Simulation summary

Al5InSb6 [P31m] | optB88-vdW (remark: doubtful: it includes the strain energy of another functional's geometry) | heat of formation -0.23 eV atom⁻¹
Ga2Al3P3As2 [Imm2] | PBE | heat of formation -0.49 eV atom⁻¹
LiTiWO5 [Amm2] | PBEsol | heat of formation -2.51 eV atom⁻¹
La2NiAl8 [P4/mmm] | MACE-MPA-0 (machine-learned potential) | heat of formation -0.36 eV atom⁻¹
Nb4C3Hf [P63/mmc] | PET-OMat-S (machine-learned potential) | heat of formation -0.45 eV atom⁻¹
FeGa2 [P4/mmm] | PBE | heat of formation -0.10 eV atom⁻¹
ScCu2InO4 [P312] | SevenNet-0 (machine-learned potential) | heat of formation -1.79 eV atom⁻¹
CsCl-type ThBi | PBEsol+SOC | heat of formation -0.58 eV atom⁻¹
TaTiS2Se2, ultrathin sheet | PW91 (remark: doubtful: it includes the strain energy of another functional's geometry) | heat of formation -1.01 eV atom⁻¹
Li5VO4 [Pmn2_1] | PBE+U | heat of formation -2.16 eV atom⁻¹
Bi2Se3, sheet | SevenNet-0+D3(BJ) (machine-learned potential) | heat of formation -0.35 eV atom⁻¹
CuAu-I ordered In0.5Ga0.5As [P-4m2] | LDA | heat of formation -0.24 eV atom⁻¹
Hf2CN [P4/mmm] | r2SCAN+SOC (remark: doubtful: it includes the strain energy of another functional's geometry) | heat of formation -1.58 eV atom⁻¹
Na3In2CoO6 [C2/m] | LAK (remark: doubtful: it includes the strain energy of another functional's geometry) | heat of formation -1.87 eV atom⁻¹
TaAg [Cmmm] | SCAN | heat of formation 0.35 eV atom⁻¹
ordered Hf0.5Zr0.5SiO4 [P-4m2] | PBEsol | heat of formation -3.02 eV atom⁻¹